First-principles data

Mo$_3$Se$_3$STe$_2$ (Cm, monoclinic) was studied in r²SCAN+rVV10 (remark: doubtful), where its electron effective mass equals 0.66 m_0.

Li2SnS2Se (Cmc21) was studied in GGA-PBEsol, where its electron effective mass equals 0.41 m_0.

Within rVV10, a 2D slab of Sb$_2$SSe$_2$ (R3m, rhombohedral) (2-layer) (remark: doubtful: the gap is so narrow that the bands may be inverted) is found to have an electron effective mass of 0.12 m_0.

Within vdW-DF-cx+U, CoSeBr (C2/m, monoclinic) (remark: doubtful) is found to have an electron effective mass of 0.52 m_0.

A sheet of Ga2TeSe (P63mc) (2 layers) was studied in HSE06+D3, where its electron effective mass equals 0.16 m_0.

Within GGA-PBEsol, SrMgZnF$_6$ (P312, trigonal) is found to have an electron effective mass of 0.54 m_0.

A 2D slab of InS (R$\bar{3}$m, rhombohedral) (3-layer) was studied in HSE06+D3, where its electron effective mass equals 0.22 m_0.

BaTa$_2$O$_6$ (C2/m, monoclinic) was studied in GGA-PBEsol, where its electron effective mass equals 1.05 m_0.